{"formula": "orthorhombic mercury(II) oxide", "case": "p-type transport", "xc": "r2SCAN+SOC", "S (600 K, doping 1e+18 cm⁻³) [uV/K]": 760, "S (600 K, doping 1e+19 cm⁻³) [uV/K]": 562, "S (600 K, doping 1e+20 cm⁻³) [uV/K]": 366, "S (600 K, doping 1e+21 cm⁻³) [uV/K]": 181}
{"formula": "BiInO2", "sg": "P63/mmc", "case": "n-type carriers", "xc": "r2SCAN+SOC", "remark": "The undoped crystal's own electrons and holes change the coefficient by 10 μV/K or more up to 10²¹ per cm³ at 300 K, up to 10²¹ at 600 K and up to 10²¹ at 900 K, and the second set's often at heavier doping and lower temperature too. Those values, of which some even have their sign reversed, hang on the overlap, and on giving electrons and holes the same relaxation time. r2SCAN can close a real gap", "S (600 K, doping 1e+18 cm⁻³) [uV/K]": 1, "S (600 K, doping 1e+19 cm⁻³) [uV/K]": 1, "S (600 K, doping 1e+20 cm⁻³) [uV/K]": 1, "S (600 K, doping 1e+21 cm⁻³) [uV/K]": 3}
{"formula": "BaSiN2", "sg": "Cmce", "case": "p-type transport", "xc": "HSE06+SOC", "S (600 K, doping 1e+18 cm⁻³) [uV/K]": 676, "S (600 K, doping 1e+19 cm⁻³) [uV/K]": 478, "S (600 K, doping 1e+20 cm⁻³) [uV/K]": 290, "S (600 K, doping 1e+21 cm⁻³) [uV/K]": 134}
{"formula": "ScTaO4", "sg": "P21/c", "case": "electrons", "xc": "HSE06+SOC", "S (600 K, doping 1e+18 cm⁻³) [uV/K]": -613, "S (600 K, doping 1e+19 cm⁻³) [uV/K]": -415, "S (600 K, doping 1e+20 cm⁻³) [uV/K]": -225, "S (600 K, doping 1e+21 cm⁻³) [uV/K]": -62}
{"formula": "CaZr4O9", "sg": "C2/m", "case": "n-type carriers", "xc": "HSE06+SOC", "S (600 K, doping 1e+18 cm⁻³) [uV/K]": -604, "S (600 K, doping 1e+19 cm⁻³) [uV/K]": -406, "S (600 K, doping 1e+20 cm⁻³) [uV/K]": -210, "S (600 K, doping 1e+21 cm⁻³) [uV/K]": -41}
{"formula": "CaZn(SO4)2", "sg": "C2/m", "case": "p-type transport", "xc": "r2SCAN+SOC", "S (600 K, doping 1e+18 cm⁻³) [uV/K]": 783, "S (600 K, doping 1e+19 cm⁻³) [uV/K]": 584, "S (600 K, doping 1e+20 cm⁻³) [uV/K]": 388, "S (600 K, doping 1e+21 cm⁻³) [uV/K]": 210}
{"formula": "LaAg2BiO2Se2", "sg": "P4mm", "case": "n-type carriers", "xc": "HSE06+SOC", "S (600 K, doping 1e+18 cm⁻³) [uV/K]": -410, "S (600 K, doping 1e+19 cm⁻³) [uV/K]": -220, "S (600 K, doping 1e+20 cm⁻³) [uV/K]": -77}
{"formula": "CaSc2Te4", "sg": "P2/m", "case": "n-type carriers", "xc": "r2SCAN+SOC", "remark": "The undoped crystal's own electrons and holes change the coefficient by 10 μV/K or more up to 10¹⁸ per cm³ at 300 K, up to 10¹⁹ at 600 K and up to 10²⁰ at 900 K, and the second set's often at heavier doping and lower temperature too. Those values hang on the gap, and on giving electrons and holes the same relaxation time. r2SCAN usually makes a gap too narrow. HSE06 gives these bands a gap of 0.54 eV", "S (600 K, doping 1e+18 cm⁻³) [uV/K]": -12, "S (600 K, doping 1e+19 cm⁻³) [uV/K]": -237, "S (600 K, doping 1e+20 cm⁻³) [uV/K]": -200, "S (600 K, doping 1e+21 cm⁻³) [uV/K]": -77}
{"formula": "Zn2TeSe", "sg": "P3m1", "case": "electrons", "xc": "r2SCAN+SOC", "S (600 K, doping 1e+18 cm⁻³) [uV/K]": -334, "S (600 K, doping 1e+19 cm⁻³) [uV/K]": -155, "S (600 K, doping 1e+20 cm⁻³) [uV/K]": -50}
{"formula": "SZO (SrZrO3)", "sg": "Imma", "case": "p-type transport", "xc": "r2SCAN+SOC", "S (600 K, doping 1e+18 cm⁻³) [uV/K]": 833, "S (600 K, doping 1e+19 cm⁻³) [uV/K]": 635, "S (600 K, doping 1e+20 cm⁻³) [uV/K]": 437, "S (600 K, doping 1e+21 cm⁻³) [uV/K]": 244}
{"formula": "orthorhombic lithium magnesium nitride", "case": "n-type carriers", "xc": "HSE06+SOC", "S (600 K, doping 1e+18 cm⁻³) [uV/K]": -564, "S (600 K, doping 1e+19 cm⁻³) [uV/K]": -368, "S (600 K, doping 1e+20 cm⁻³) [uV/K]": -185, "S (600 K, doping 1e+21 cm⁻³) [uV/K]": -57}
{"formula": "BaThBr6", "sg": "Pmma", "case": "p-type transport", "xc": "HSE06+SOC", "S (600 K, doping 1e+18 cm⁻³) [uV/K]": 691, "S (600 K, doping 1e+19 cm⁻³) [uV/K]": 493, "S (600 K, doping 1e+20 cm⁻³) [uV/K]": 298, "S (600 K, doping 1e+21 cm⁻³) [uV/K]": 126}
{"formula": "vacancy-ordered double perovskite cesium hexabromoplatinate", "case": "n-type carriers", "xc": "r2SCAN+SOC", "S (600 K, doping 1e+18 cm⁻³) [uV/K]": -608, "S (600 K, doping 1e+19 cm⁻³) [uV/K]": -410, "S (600 K, doping 1e+20 cm⁻³) [uV/K]": -219, "S (600 K, doping 1e+21 cm⁻³) [uV/K]": -67}
{"formula": "Sr2HfS4", "sg": "Pbam", "case": "p-type transport", "xc": "r2SCAN+SOC", "S (600 K, doping 1e+18 cm⁻³) [uV/K]": 586, "S (600 K, doping 1e+19 cm⁻³) [uV/K]": 390, "S (600 K, doping 1e+20 cm⁻³) [uV/K]": 209, "S (600 K, doping 1e+21 cm⁻³) [uV/K]": 82}
{"formula": "CuCd2GaS4", "sg": "Cm", "case": "n-type carriers", "xc": "r2SCAN+SOC", "remark": "The undoped crystal's own electrons and holes change the coefficient by 10 μV/K or more up to 10¹⁸ per cm³ at 600 K and up to 10¹⁹ at 900 K, and the second set's often at heavier doping and lower temperature too. Those values hang on the gap, and on giving electrons and holes the same relaxation time. r2SCAN usually makes a gap too narrow. HSE06 gives these bands a gap of 1.13 eV", "S (600 K, doping 1e+18 cm⁻³) [uV/K]": -184, "S (600 K, doping 1e+19 cm⁻³) [uV/K]": -165, "S (600 K, doping 1e+20 cm⁻³) [uV/K]": -66}
{"formula": "CsYMo2O8", "sg": "P2/c", "case": "n-type carriers", "xc": "r2SCAN+SOC", "S (600 K, doping 1e+18 cm⁻³) [uV/K]": -747, "S (600 K, doping 1e+19 cm⁻³) [uV/K]": -549, "S (600 K, doping 1e+20 cm⁻³) [uV/K]": -352, "S (600 K, doping 1e+21 cm⁻³) [uV/K]": -164}